With r2SCAN+U, we obtain for the zinc manganese tungsten oxide ZnMnWO6 (P4_2nm) an abs(m_spin) on Mn (SOC) of 2.59 μ_B.
With r²SCAN, we obtain for the cesium rubidium silver fluoride CsRbAgF4 (Cmcm) a formation energy of -2.30 eV atom⁻¹.